Relaxed structures from a DFT study of interstitial H in amorphous In-Nb oxide (In:Nb = 5:1)

They can include metastable forms and reference structures, such as a clean host or a free molecule. Learned potentials proposed many of the starting structures, and made any amorphous part.

A periodic cell (HIn50Nb10O100, charge -1), relaxed in HSE06:
161
Lattice="12.9982 0 0 0 12.9982 0 0 0 12.9982" pbc="T T T"
O 5.573 12.219 0.053
O 2.313 8.936 0.376
In 11.448 12.437 0.357
O 10.329 1.187 0.591
In 0.855 7.402 0.557
O 4.264 3.889 0.713
O 8.107 12.293 0.719
Nb 3.722 12.689 0.706
In 8.347 4.169 0.798
Nb 6.79 0.492 1.006
In 5.527 5.805 1.097
O 6.503 7.701 1.141
O 2.17 0.437 1.26
In 1.125 2.164 1.337
O 1.727 5.665 1.323
In 11.078 8.954 1.306
O 10.542 10.921 1.343
In 5.235 9.435 1.355
O 11.947 6.932 1.518
O 4.821 1.071 1.582
In 11.916 4.887 1.646
O 9.022 8.574 1.624
O 7.463 2.433 1.676
O 3.782 11.074 1.726
O 0.75 10.865 1.769
O 12.518 0.487 1.954
In 8.571 10.746 2.007
O 12.65 3.153 2.319
O 10.035 4.049 2.266
O 7.355 5.385 2.293
In 10.993 1.937 2.368
In 4.307 2.903 2.519
In 2.282 9.652 2.528
O 6.64 10.226 2.701
O 1.231 7.838 2.759
O 3.973 8.281 2.842
O 6.928 0.224 2.923
O 4.537 5.28 2.93
O 2.343 2.794 2.996
In 2.711 6.338 3.04
In 8.108 7.339 2.977
O 11.288 8.999 3.391
In 0.314 12.135 3.381
In 12.392 7.356 3.635
In 7.638 2.085 3.747
O 9.723 1.715 3.933
O 12.071 5.323 4.03
O 8.892 11.319 4.02
O 5.621 2.867 4.119
In 6.286 5.081 4.148
O 9.591 6.595 4.334
O 6.548 7.231 4.28
In 10.031 4.542 4.386
O 1.995 10.537 4.376
In 6.489 11.739 4.355
O 1.896 0.082 4.47
In 5.064 8.548 4.642
O 11.623 11.893 4.553
In 1.605 2.157 4.784
O 4.702 10.523 4.773
O 12.55 1.565 4.92
O 8.036 3.951 4.917
O 2.242 5.579 4.925
In 10.544 10.141 4.888
O 4.714 0.002 5.026
In 9.828 12.936 5.025
Nb 3.171 11.74 5.244
O 7.63 0.509 5.333
O 0.319 7.526 5.473
O 8.653 8.976 5.648
In 4.928 1.84 5.871
In 0.199 5.4 5.861
O 5.588 5.138 6.073
H 7.44 0.489 6.287
O 2.992 2.28 6.298
O 0.638 3.487 6.312
O 10.908 3.716 6.302
In 9.882 7.364 6.311
In 3.67 5.784 6.351
O 4.212 7.806 6.438
O 6.894 11.008 6.366
Nb 11.908 2.084 6.535
O 11.514 9.136 6.57
O 10.452 0.933 6.788
O 9.815 10.98 6.766
In 7.304 4.336 7.003
O 2.928 11.587 6.987
O 11.547 6.263 7.076
Nb 8.056 9.931 7.177
O 8.649 5.949 7.289
Nb 0.218 8.082 7.278
O 5.997 2.67 7.373
O 1.533 9.282 7.505
O 1.171 6.554 7.877
In 8.554 1.175 8.045
O 12.979 1.633 8.01
In 1.807 2.862 8.01
O 3.282 4.681 8.022
O 6.793 8.644 8.042
O 9.435 8.449 8.139
O 8.774 3.385 8.231
In 10.396 4.83 8.194
In 4.764 8.455 8.309
Nb 10.816 10.146 8.325
O 11.902 11.56 8.698
O 12.192 8.684 8.813
In 4.808 3.563 8.909
In 2.264 10.599 8.876
O 8.858 10.783 8.896
In 8 7.092 9.023
O 6.464 5.147 9.134
O 3.363 1.96 9.172
O 4.123 9.944 9.527
O 1.136 4.042 9.588
In 2.204 5.785 9.567
O 1.779 12.395 9.566
O 3.936 7.152 9.75
In 12.783 0.007 10.024
O 11.33 4.359 10.009
O 9.163 5.623 9.994
O 4.764 12.785 10.065
O 8.527 1.516 10.152
O 6.096 2.674 10.244
In 7.94 3.763 10.19
O 10.602 9.874 10.33
In 6.649 0.616 10.412
Nb 2.965 0.711 10.536
O 1.465 9.511 10.713
O 7.161 11.568 10.726
O 11.674 1.575 10.793
O 3.999 4.431 10.845
O 7.003 7.45 10.836
In 12.392 8.816 10.844
O 1.294 1.414 10.872
In 5.479 6.015 10.923
Nb 8.973 10.901 10.905
In 12.945 3.211 11.049
In 5.115 11.043 11.142
O 11.4 7.023 11.235
Nb 10.53 5.468 11.476
O 1.69 6.598 11.521
O 9.914 12.32 11.527
In 3.221 8.268 11.555
In 9.84 1.597 11.683
O 9.176 3.612 11.913
O 12.767 11.903 11.879
O 2.999 11.885 12.043
O 3.806 1.352 12.109
In 5.25 2.96 12.161
O 8.623 9.654 12.189
O 4.898 9.385 12.287
O 6.831 1.525 12.385
O 6.563 4.747 12.462
O 11.724 4.481 12.585
In 2.691 4.91 12.598
O 4.229 6.556 12.615
O 1.278 3.384 12.689
In 7.983 7.761 12.668
In 1.248 10.688 12.652
O 9.235 6.088 12.855
O 12.598 9.029 12.881

A periodic cell (HIn50Nb10O100, charge -1), relaxed in r2SCAN:
161
Lattice="12.9982 0 0 0 12.9982 0 0 0 12.9982" pbc="T T T"
O 5.651 12.239 0.11
In 11.294 12.47 0.213
O 10.317 1.318 0.334
O 2.317 8.944 0.417
In 0.846 7.403 0.562
O 4.274 3.856 0.739
In 8.393 4.143 0.747
Nb 3.785 12.665 0.793
O 8.233 12.415 0.897
Nb 6.864 0.555 1.123
In 5.517 5.746 1.099
O 6.521 7.639 1.175
In 11.103 8.956 1.31
O 2.191 0.366 1.36
In 1.074 2.064 1.371
O 1.572 5.566 1.361
In 5.233 9.366 1.411
O 10.585 10.939 1.364
O 11.921 6.922 1.505
In 12.117 4.86 1.636
O 9.065 8.505 1.628
O 4.865 1.088 1.652
O 7.549 2.426 1.733
O 12.429 0.49 1.823
O 3.829 11.042 1.811
In 8.586 10.672 1.949
O 0.773 10.847 1.859
In 10.868 1.98 2.185
O 10.078 4.101 2.164
O 7.315 5.291 2.284
O 12.624 3.075 2.391
In 4.274 2.909 2.586
In 2.289 9.606 2.589
O 6.671 10.197 2.685
O 1.201 7.798 2.761
In 8.09 7.255 2.925
O 3.982 8.21 2.88
O 2.307 2.731 3.044
O 4.488 5.238 2.953
O 6.963 0.303 3.09
In 2.65 6.28 3.066
In 0.217 12.224 3.315
O 11.33 9.046 3.399
In 12.313 7.316 3.645
In 7.687 2.139 3.897
O 9.823 1.892 3.958
O 12.104 5.26 4.037
O 8.834 11.419 4.003
O 5.642 2.864 4.161
In 6.245 5.044 4.181
In 10.079 4.459 4.339
O 9.648 6.567 4.261
O 6.59 7.16 4.339
In 6.557 11.687 4.361
O 2.204 10.311 4.531
O 11.553 11.999 4.508
O 1.877 12.952 4.48
In 5.069 8.471 4.694
In 10.529 10.216 4.848
In 1.655 2.061 4.865
O 2.199 5.504 4.946
O 4.851 10.464 4.881
O 12.577 1.486 5.042
O 8.052 4.056 5.013
O 4.766 12.945 5.002
In 9.778 0.036 5.079
Nb 3.225 11.666 5.29
O 0.328 7.515 5.436
O 8.644 9.077 5.564
O 7.843 0.913 5.72
In 5.06 1.751 5.91
In 0.174 5.365 5.914
O 5.45 5.028 6.098
In 9.781 7.379 6.209
O 3.091 2.191 6.355
O 0.677 3.436 6.369
O 10.962 3.752 6.382
In 3.551 5.774 6.44
O 6.984 11.259 6.431
O 4.247 7.747 6.512
O 11.687 9.329 6.527
Nb 11.93 2.074 6.633
O 9.864 11.112 6.707
O 10.363 1.045 6.923
O 11.494 6.358 7.026
In 7.209 4.581 7.096
O 2.999 11.567 7.062
Nb 0.218 8.123 7.227
Nb 8.093 10.052 7.155
O 6.186 2.547 7.444
O 8.577 6.135 7.399
O 1.653 9.182 7.542
In 8.349 1.567 7.626
O 1.162 6.463 7.769
O 9.579 8.586 7.96
O 6.84 8.764 8.036
O 0.037 1.56 8.086
In 1.839 2.82 8.062
O 3.255 4.598 8.093
In 10.351 4.947 8.189
O 8.688 3.533 8.295
Nb 10.889 10.231 8.268
In 4.824 8.413 8.378
O 12.052 11.617 8.589
O 12.219 8.688 8.802
O 8.907 10.827 8.85
In 4.808 3.461 8.941
In 2.297 10.568 8.895
O 6.278 5.093 9.103
O 3.375 1.901 9.228
In 8.209 7.487 9.228
O 8.44 1.034 9.628
O 1.098 3.991 9.647
In 2.09 5.776 9.562
O 4.13 9.869 9.63
O 1.817 12.36 9.625
O 3.835 7.11 9.754
In 12.792 0.033 9.966
O 11.323 4.452 9.979
O 9.131 5.735 10
O 4.75 12.742 10.114
O 6.157 2.604 10.27
In 7.784 4.036 10.258
O 10.72 10.037 10.324
In 6.633 0.522 10.482
H 8.774 8.734 10.463
Nb 2.945 0.664 10.618
O 11.569 1.577 10.64
O 1.488 9.527 10.742
O 7.118 11.435 10.672
In 12.423 8.88 10.838
O 1.26 1.391 10.942
O 3.973 4.321 10.911
In 5.326 5.978 10.93
O 6.808 7.387 10.877
Nb 8.928 10.766 10.908
In 12.855 3.175 11.085
In 5.099 10.996 11.222
O 11.385 7.106 11.272
In 9.647 1.51 11.366
Nb 10.54 5.521 11.472
O 9.77 12.307 11.513
O 1.638 6.576 11.553
In 3.192 8.278 11.567
O 9.137 3.534 11.761
O 12.746 11.912 11.847
O 3.027 11.857 12.115
O 3.826 1.319 12.194
In 5.279 2.894 12.193
O 4.911 9.319 12.349
O 7.001 1.487 12.383
O 6.582 4.673 12.391
O 8.502 9.843 12.488
O 11.705 4.481 12.577
In 2.638 4.838 12.627
In 7.937 7.827 12.612
O 1.201 3.331 12.745
O 4.138 6.508 12.686
In 1.222 10.723 12.717
O 9.16 6.07 12.8
O 12.626 9.071 12.89

A periodic cell (HIn50Nb10O100, charge -1), relaxed in HSE06:
161
Lattice="12.9982 0 0 0 12.9982 0 0 0 12.9982" pbc="T T T"
O 5.629 12.267 0.111
O 10.365 1.327 0.344
In 11.348 12.5 0.274
O 2.296 8.946 0.405
In 0.858 7.4 0.571
O 4.28 3.866 0.732
In 8.366 4.135 0.732
Nb 3.77 12.675 0.768
O 8.188 12.432 0.914
Nb 6.83 0.573 1.13
In 5.539 5.78 1.063
O 6.584 7.659 1.055
O 2.21 0.427 1.327
In 1.095 2.123 1.379
O 1.661 5.619 1.35
In 11.115 8.987 1.352
In 5.279 9.378 1.38
O 10.577 10.962 1.355
O 11.951 6.935 1.532
O 4.853 1.093 1.646
In 11.987 4.889 1.621
O 9.083 8.556 1.603
O 7.532 2.427 1.736
O 3.827 11.063 1.773
O 12.456 0.517 1.879
O 0.784 10.866 1.86
In 8.592 10.705 1.967
In 10.889 1.996 2.196
O 10.04 4.101 2.195
O 7.318 5.32 2.25
O 12.613 3.135 2.334
In 4.284 2.921 2.568
In 2.318 9.632 2.56
O 6.682 10.213 2.67
O 1.24 7.823 2.771
O 4.521 5.263 2.921
In 8.085 7.286 2.856
O 4.015 8.246 2.853
O 6.938 0.301 3.102
O 2.324 2.74 3.058
In 2.695 6.307 3.054
In 0.226 12.217 3.34
O 11.319 9.037 3.436
In 12.384 7.353 3.652
O 9.801 1.829 3.913
In 7.683 2.127 3.896
O 8.845 11.403 4.029
In 6.273 5.07 4.143
O 12.066 5.316 4.056
O 5.636 2.873 4.151
In 10.05 4.529 4.348
O 9.56 6.588 4.28
O 6.571 7.197 4.251
In 6.561 11.691 4.375
O 2.242 10.322 4.502
O 11.562 11.971 4.532
O 1.882 12.941 4.495
In 5.065 8.487 4.689
In 1.662 2.045 4.858
In 10.529 10.205 4.901
O 4.866 10.475 4.876
O 12.592 1.507 5.017
O 8.049 4.044 4.98
O 2.224 5.59 4.952
O 4.761 12.946 5.047
In 9.791 0.037 5.05
Nb 3.238 11.659 5.294
O 0.301 7.531 5.483
O 8.65 9.072 5.624
O 7.873 0.908 5.731
In 5.037 1.772 5.894
In 0.173 5.391 5.906
O 5.492 5.07 6.054
In 9.752 7.368 6.238
O 3.076 2.214 6.342
O 0.669 3.468 6.345
O 10.95 3.738 6.365
In 3.605 5.786 6.419
O 6.994 11.227 6.441
O 4.286 7.76 6.528
Nb 11.94 2.086 6.598
O 11.627 9.299 6.583
O 9.851 11.071 6.78
O 10.396 1.036 6.889
O 11.458 6.341 7.029
O 2.995 11.523 7.045
In 7.203 4.549 7.079
Nb 8.081 10.036 7.189
Nb 0.168 8.11 7.274
O 6.148 2.562 7.422
O 8.57 6.098 7.405
In 8.393 1.531 7.624
O 1.554 9.207 7.57
O 1.085 6.485 7.833
O 0.037 1.583 8.033
In 1.829 2.843 8.038
O 9.536 8.556 8.034
O 3.258 4.625 8.067
O 6.857 8.756 8.07
O 8.682 3.498 8.25
In 10.349 4.906 8.18
Nb 10.846 10.196 8.322
In 4.86 8.399 8.414
O 11.969 11.581 8.697
O 12.169 8.685 8.844
In 4.789 3.456 8.93
In 2.296 10.554 8.904
O 8.874 10.794 8.908
O 6.279 5.051 9.089
O 3.352 1.905 9.211
In 8.22 7.41 9.251
O 8.436 1.071 9.645
O 1.114 3.995 9.632
In 2.088 5.784 9.559
O 4.128 9.873 9.614
O 1.818 12.35 9.616
O 3.815 7.116 9.744
In 12.81 0.003 10.002
O 11.316 4.394 9.967
O 9.124 5.63 9.989
O 4.745 12.751 10.109
In 7.78 3.963 10.214
O 6.13 2.598 10.262
O 10.623 9.966 10.387
In 6.623 0.55 10.504
Nb 2.952 0.669 10.6
O 11.616 1.571 10.633
O 7.112 11.496 10.688
O 6.719 7.442 10.766
H 9.068 8.121 10.814
O 1.456 9.514 10.753
O 1.275 1.375 10.931
O 3.973 4.327 10.897
In 5.324 5.969 10.896
In 12.381 8.838 10.87
Nb 8.944 10.885 10.94
In 12.895 3.17 11.072
In 5.1 11.009 11.202
O 11.466 6.993 11.263
In 9.715 1.539 11.364
Nb 10.54 5.467 11.448
O 9.793 12.376 11.535
O 1.658 6.573 11.551
In 3.187 8.27 11.569
O 9.098 3.495 11.755
O 12.745 11.914 11.885
O 3.005 11.879 12.111
O 3.825 1.326 12.155
In 5.26 2.914 12.181
O 4.864 9.363 12.345
O 6.934 1.504 12.407
O 6.569 4.689 12.374
O 8.468 9.893 12.402
In 8.007 7.811 12.469
O 11.668 4.428 12.571
In 2.657 4.861 12.623
O 1.224 3.352 12.727
O 4.166 6.517 12.653
In 1.222 10.707 12.703
O 9.186 6.009 12.792
O 12.604 9.05 12.907

A periodic cell (HIn50Nb10O100, charge -1), relaxed in r2SCAN:
161
Lattice="12.9982 0 0 0 12.9982 0 0 0 12.9982" pbc="T T T"
O 5.632 12.161 0.092
O 2.365 8.94 0.38
In 11.454 12.321 0.446
O 10.334 1.129 0.487
In 10.77 8.666 0.53
In 0.848 7.452 0.587
O 4.286 3.802 0.693
Nb 3.778 12.677 0.748
In 8.364 4.095 0.788
O 8.175 12.083 0.76
Nb 6.927 0.401 1.008
In 5.493 5.696 1.12
O 6.417 7.615 1.216
O 1.648 5.647 1.321
O 10.645 10.623 1.329
O 2.261 0.467 1.383
In 1.089 2.13 1.38
O 11.853 7.016 1.423
In 5.192 9.362 1.433
O 4.964 1.06 1.565
O 7.607 2.303 1.693
In 12.03 4.945 1.699
O 8.99 8.411 1.663
O 0.803 10.922 1.75
O 3.824 11.058 1.788
O 12.51 0.478 1.963
In 8.636 10.552 2.072
O 10.065 4.04 2.188
In 10.929 1.953 2.256
O 7.315 5.289 2.304
O 12.633 3.137 2.385
In 4.293 2.845 2.528
In 2.267 9.66 2.579
O 1.145 7.87 2.748
O 6.645 10.099 2.793
O 4.464 5.208 2.944
O 3.932 8.251 2.941
O 7.047 0.142 2.984
O 2.324 2.846 3.01
In 2.646 6.344 3.065
In 8.137 7.272 3.146
In 0.411 12.188 3.409
In 12.141 7.692 3.549
In 7.719 1.988 3.854
O 12.087 5.482 3.87
O 9.083 11.314 3.942
O 9.864 1.788 4.001
O 5.661 2.772 4.095
In 6.236 4.968 4.149
In 10.057 4.384 4.349
In 6.456 11.692 4.335
O 9.582 6.385 4.395
O 6.515 7.099 4.404
O 1.862 10.639 4.388
O 2.001 0.179 4.495
In 10.835 9.994 4.471
O 11.715 11.869 4.593
In 5.162 8.569 4.708
O 4.558 10.499 4.715
In 1.65 2.239 4.839
O 8.918 8.797 4.776
O 12.606 1.485 5.034
O 8.017 3.915 4.975
O 2.23 5.566 4.95
H 8.269 9.455 5.102
O 4.812 12.948 5.085
In 9.867 12.865 5.096
Nb 3.166 11.759 5.276
O 0.311 7.552 5.382
O 7.854 0.687 5.613
In 0.141 5.416 5.702
In 5.045 1.811 5.902
O 7.003 10.377 5.886
O 5.46 4.898 6.085
In 9.817 7.488 6.228
O 3.1 2.316 6.331
O 0.651 3.521 6.325
O 10.968 3.75 6.292
In 3.627 5.793 6.416
O 4.338 7.779 6.533
O 11.479 9.254 6.516
Nb 11.904 2.062 6.598
O 9.566 11.048 6.752
O 10.37 0.981 6.9
In 7.278 4.462 7.01
O 11.504 6.347 6.99
O 2.971 11.59 7.044
Nb 0.195 8.08 7.177
O 8.564 6.126 7.317
O 6.244 2.477 7.439
O 1.475 9.332 7.453
In 8.291 1.31 7.596
Nb 7.806 10.654 7.561
O 1.209 6.576 7.824
In 1.838 2.869 8.027
O 9.266 8.701 7.965
O 7.149 12.322 8.047
O 0.026 1.619 8.055
O 8.779 3.427 8.136
O 3.304 4.628 8.079
In 10.382 4.93 8.139
Nb 10.834 10.181 8.268
In 4.822 8.479 8.407
O 6.785 9.106 8.4
O 11.982 11.571 8.6
O 12.086 8.559 8.733
In 4.839 3.444 8.932
In 2.257 10.572 8.871
In 8.074 7.336 9.047
O 6.404 5.015 9.095
O 9.139 11.023 9.112
O 3.391 1.877 9.162
In 2.173 5.785 9.549
O 1.132 4.019 9.625
O 1.78 12.364 9.61
O 8.547 1.256 9.738
O 4.057 9.876 9.678
O 3.957 7.087 9.754
O 9.136 5.687 9.943
In 12.77 0.02 10.013
O 11.362 4.501 9.974
In 7.925 3.744 10.097
O 4.804 12.693 10.118
O 6.161 2.509 10.247
In 6.742 0.388 10.255
O 10.762 9.85 10.324
Nb 2.967 0.657 10.569
O 11.603 1.607 10.683
In 12.522 8.678 10.722
O 1.499 9.482 10.659
O 6.937 7.405 10.815
O 1.31 1.411 10.911
O 4.034 4.296 10.871
In 5.451 5.91 10.904
O 7.269 11.325 10.9
Nb 9.122 10.8 11.027
In 12.903 3.199 11.071
In 5.137 10.973 11.234
In 9.723 1.465 11.533
Nb 10.492 5.458 11.481
O 1.655 6.6 11.493
O 11.214 7.159 11.469
In 3.251 8.249 11.546
O 9.994 12.273 11.625
O 9.171 3.515 11.773
O 12.794 11.968 11.899
O 3.027 11.857 12.089
O 3.854 1.292 12.151
In 5.349 2.823 12.175
O 9.021 9.279 12.205
O 7.106 1.338 12.311
O 4.98 9.285 12.345
O 6.586 4.647 12.444
O 11.695 4.489 12.594
In 2.681 4.853 12.597
O 4.205 6.476 12.611
In 1.243 10.681 12.636
O 1.233 3.36 12.723
In 7.822 7.637 12.708
O 9.136 5.983 12.849
O 12.676 9.056 12.754

A periodic cell (HIn50Nb10O100, charge -1), relaxed in HSE06:
161
Lattice="12.9982 0 0 0 12.9982 0 0 0 12.9982" pbc="T T T"
O 5.613 12.169 0.113
O 2.323 8.924 0.369
In 11.473 12.35 0.445
O 10.378 1.151 0.455
In 0.832 7.432 0.59
O 4.301 3.8 0.695
In 10.786 8.749 0.656
Nb 3.761 12.671 0.735
In 8.348 4.092 0.78
O 8.148 12.15 0.816
Nb 6.879 0.426 1.043
In 5.513 5.721 1.112
O 6.432 7.644 1.15
O 2.261 0.495 1.334
O 1.721 5.682 1.302
In 1.104 2.165 1.371
O 11.845 7.016 1.423
In 5.206 9.378 1.414
O 10.633 10.699 1.36
O 4.929 1.041 1.592
O 7.581 2.303 1.709
In 11.924 4.952 1.688
O 8.996 8.459 1.722
O 0.797 10.921 1.739
O 3.8 11.058 1.764
O 12.519 0.485 1.971
In 8.623 10.609 2.101
In 10.938 1.948 2.246
O 10.028 4.031 2.208
O 12.611 3.161 2.312
O 7.329 5.324 2.291
In 4.294 2.851 2.523
In 2.257 9.658 2.552
O 1.146 7.866 2.748
O 6.632 10.145 2.762
O 4.485 5.224 2.925
O 3.928 8.266 2.914
O 7.007 0.148 3.027
O 2.329 2.83 3.019
In 2.665 6.354 3.051
In 8.153 7.308 3.185
In 0.396 12.176 3.4
In 12.167 7.699 3.566
In 7.716 1.981 3.87
O 12.061 5.492 3.862
O 9.853 1.744 3.958
O 9.13 11.298 3.966
O 5.646 2.778 4.099
In 6.251 4.98 4.124
In 6.388 11.679 4.328
In 10.037 4.402 4.36
O 9.555 6.386 4.428
O 6.483 7.127 4.353
O 1.878 10.628 4.361
O 1.981 0.158 4.492
In 10.841 9.992 4.508
O 11.73 11.861 4.605
In 5.098 8.545 4.705
O 4.554 10.486 4.742
In 1.651 2.215 4.839
O 8.92 8.796 4.825
O 2.252 5.616 4.946
O 12.608 1.514 5.018
O 8.011 3.912 4.957
H 8.282 9.466 5.138
O 4.775 12.941 5.108
In 9.878 12.874 5.088
Nb 3.142 11.75 5.269
O 0.293 7.538 5.411
O 7.891 0.728 5.644
In 0.138 5.422 5.673
In 5.029 1.809 5.896
O 7.035 10.442 5.885
O 5.496 4.945 6.057
O 3.091 2.32 6.322
O 0.656 3.546 6.298
O 10.954 3.74 6.276
In 9.825 7.476 6.256
In 3.655 5.779 6.402
O 4.33 7.77 6.541
O 11.464 9.247 6.529
Nb 11.914 2.074 6.577
O 9.57 11.036 6.803
O 10.402 0.986 6.885
In 7.274 4.443 7.004
O 11.499 6.324 7.002
O 2.921 11.582 7.013
Nb 0.179 8.078 7.201
O 8.564 6.096 7.322
O 6.204 2.498 7.426
O 1.433 9.342 7.454
In 8.315 1.296 7.618
Nb 7.801 10.667 7.565
O 1.182 6.62 7.891
O 0.041 1.65 8.006
In 1.842 2.884 8.01
O 9.293 8.656 7.992
O 8.76 3.403 8.135
O 3.318 4.64 8.072
In 10.378 4.905 8.134
O 7.17 12.315 8.051
Nb 10.812 10.169 8.284
In 4.835 8.48 8.405
O 6.791 9.095 8.365
O 11.948 11.551 8.632
O 12.083 8.587 8.733
In 4.843 3.439 8.943
In 2.246 10.559 8.867
In 8.088 7.314 9.043
O 6.404 5.008 9.102
O 9.107 10.962 9.14
O 3.383 1.882 9.169
In 2.184 5.789 9.546
O 1.152 4.02 9.615
O 4.061 9.9 9.629
O 1.795 12.353 9.606
O 8.549 1.225 9.758
O 3.978 7.101 9.759
O 9.142 5.656 9.934
O 11.328 4.397 9.954
In 12.793 12.968 10.03
In 7.927 3.748 10.091
O 4.825 12.699 10.13
O 6.179 2.515 10.247
In 6.749 0.398 10.331
O 10.745 9.834 10.334
Nb 2.977 0.659 10.566
O 11.657 1.571 10.676
In 12.5 8.681 10.723
O 1.485 9.47 10.667
O 6.98 7.393 10.813
O 1.33 1.384 10.913
O 4.065 4.3 10.873
In 5.47 5.921 10.9
O 7.275 11.312 10.943
Nb 9.122 10.784 11.045
In 12.936 3.18 11.053
In 5.126 10.975 11.221
O 11.336 7.022 11.308
Nb 10.519 5.416 11.443
In 9.782 1.471 11.5
O 1.699 6.577 11.489
In 3.239 8.222 11.559
O 9.971 12.256 11.631
O 9.145 3.48 11.773
O 12.787 11.936 11.907
O 3.862 1.289 12.129
O 3.012 11.866 12.088
In 5.342 2.841 12.164
O 9.066 9.28 12.247
O 4.917 9.313 12.339
O 7.016 1.351 12.352
O 6.594 4.661 12.46
O 11.685 4.457 12.586
In 2.708 4.859 12.593
O 4.236 6.473 12.598
In 1.241 10.662 12.628
O 1.261 3.368 12.7
In 7.88 7.619 12.7
O 9.187 5.977 12.822
O 12.635 9.018 12.755

A periodic cell (In50Nb10O100), relaxed in r2SCAN:
160
Lattice="12.9982 0 0 0 12.9982 0 0 0 12.9982" pbc="T T T"
O 5.636 12.263 0.036
In 10.724 8.654 0.459
O 2.413 9.002 0.456
In 11.424 12.303 0.511
O 10.207 1.036 0.566
O 4.125 3.889 0.727
In 8.285 4.086 0.741
In 0.851 7.606 0.773
Nb 3.797 12.755 0.774
O 8.12 11.903 0.866
Nb 7.002 0.359 0.972
In 5.383 5.709 1.115
O 6.407 7.583 1.224
O 2.307 0.574 1.442
In 1.062 2.199 1.385
O 1.657 5.795 1.372
O 10.658 10.578 1.373
O 5.028 1.166 1.492
In 5.211 9.392 1.504
O 7.599 2.291 1.638
O 11.815 7.104 1.573
In 11.919 5.014 1.717
O 8.989 8.41 1.686
O 0.857 10.983 1.79
O 3.89 11.148 1.825
O 12.521 0.564 1.946
In 10.905 2.041 2.172
O 9.993 4.11 2.152
O 7.188 5.181 2.271
In 8.706 10.476 2.256
O 12.587 3.224 2.359
In 4.22 2.863 2.526
In 2.334 9.771 2.683
In 8.05 7.076 2.892
O 1.122 8 2.885
O 7.066 0.152 2.969
O 2.261 2.936 3.032
O 4.428 5.271 2.979
O 3.958 8.328 3.005
O 6.636 10.041 2.951
In 2.675 6.458 3.147
In 0.465 12.304 3.396
In 12.174 7.558 3.648
In 7.594 2.054 3.785
O 9.806 1.987 3.929
O 12.005 5.452 3.996
O 5.569 2.803 4.093
O 8.991 11.337 4.136
In 6.179 5.015 4.194
In 9.988 4.303 4.368
O 9.307 6.255 4.352
O 6.601 7.131 4.367
O 10.532 8.553 4.414
O 1.78 10.753 4.447
In 6.551 11.755 4.43
O 2.053 0.266 4.499
O 11.667 12.099 4.486
In 5.393 8.715 4.751
O 4.465 10.533 4.756
In 9.815 0.124 4.933
In 1.637 2.308 4.872
O 7.922 3.872 4.989
O 2.197 5.649 5
O 12.595 1.558 5.056
In 10.798 10.403 5.149
O 4.865 12.959 5.16
Nb 3.17 11.812 5.333
O 0.258 7.666 5.456
O 7.808 0.731 5.557
In 0.144 5.465 5.835
In 5.007 1.852 5.921
O 6.939 10.2 5.864
O 5.415 4.889 6.119
In 9.811 7.344 6.072
O 10.928 3.76 6.338
O 3.072 2.332 6.378
O 0.63 3.543 6.378
In 3.614 5.864 6.463
O 4.46 7.799 6.523
Nb 11.89 2.093 6.635
O 10.331 1.004 6.836
O 11.887 9.594 6.807
O 9.643 11.044 6.821
In 7.245 4.434 7.019
O 11.478 6.37 7.005
O 2.936 11.647 7.103
O 8.535 6.092 7.279
Nb 0.294 8.162 7.267
O 6.22 2.445 7.485
Nb 7.862 10.562 7.479
In 8.268 1.28 7.575
O 1.757 9.175 7.622
O 1.212 6.497 7.743
O 9.382 8.637 7.743
O 7.24 12.223 7.949
O 12.971 1.657 8.115
In 1.81 2.89 8.068
O 8.762 3.426 8.141
O 3.308 4.634 8.099
In 10.354 4.945 8.159
In 4.839 8.501 8.407
O 6.85 9.047 8.373
Nb 10.921 10.108 8.522
O 11.882 11.632 8.782
In 4.82 3.408 8.945
O 12.207 8.447 8.887
In 2.331 10.623 8.945
In 8.11 7.359 8.962
O 6.371 4.948 9.115
O 3.358 1.88 9.192
O 9.082 10.738 9.173
In 2.165 5.802 9.533
O 8.502 1.254 9.683
O 1.098 4.055 9.651
O 4.137 9.897 9.719
O 1.728 12.379 9.674
O 3.917 7.125 9.751
O 9.121 5.737 9.927
O 11.341 4.565 10.012
In 12.712 0.057 10.136
In 7.894 3.696 10.081
O 4.79 12.717 10.149
In 6.733 0.396 10.315
O 6.109 2.495 10.377
O 10.848 9.77 10.471
Nb 2.923 0.663 10.596
O 6.886 7.406 10.719
O 1.576 9.553 10.747
O 11.529 1.643 10.796
In 12.758 8.389 10.847
O 1.277 1.456 10.943
O 3.938 4.343 10.874
In 5.398 5.925 10.854
O 7.278 11.336 10.927
In 12.844 3.239 11.079
Nb 9.102 10.762 11.081
In 5.159 10.994 11.274
O 1.484 6.756 11.399
Nb 10.412 5.471 11.508
In 9.615 1.425 11.591
O 11.141 7.187 11.644
In 3.262 8.323 11.578
O 10.01 12.237 11.619
O 9.132 3.546 11.758
O 12.808 12.04 12.006
O 3.031 11.91 12.136
O 3.799 1.339 12.174
In 5.139 2.945 12.175
O 8.955 9.242 12.221
O 7.471 1.152 12.264
O 5.041 9.307 12.41
O 6.471 4.664 12.452
O 11.605 4.521 12.635
In 2.56 4.97 12.608
O 4.123 6.524 12.572
In 7.701 7.647 12.616
O 1.158 3.458 12.738
In 1.25 10.724 12.679
O 12.693 9.074 12.809
O 9.019 6.002 12.856
